Calculated properties

delafossite CuRhO2 [R-3m] (gap: HSE06, wavelength: 193, period: 100, width: 30, height: 150) was studied in Meep, on r2SCAN with the gap of HSE06, where its wire-grid extinction ratio at 193 nm equals 12.7 dB and its wire-grid transmittance at 193 nm equals 24 %. Within r2SCAN, the (110) surface plane of Mo2NH2 [Fdd2] is found to have a surface energy of 0.1 J/m². Within r2SCAN, the (112) surface plane of Pd3PtHg4 [I4/mmm] is found to have a surface energy of 1.0 J/m². LiNiO2 [C2/m] was studied in HSE06, where its volume equals 8 Å³ per atom. Within r2SCAN, the (100) surface plane of Rb2Se2O7 [C2/c] is found to have an ionization potential of 7.2 eV. Ta2C [Pnnm] was studied in r2SCAN, where its net moment equals 0.0 μB per atom. The (001) surface plane of PbGdFeTiO6 [P2_1] was studied in r2SCAN, where its ionization potential equals 4.7 eV. The (110) surface plane of Ir2SnSb [Pmc2_1] was studied in r2SCAN, where its work function equals 4.7 eV.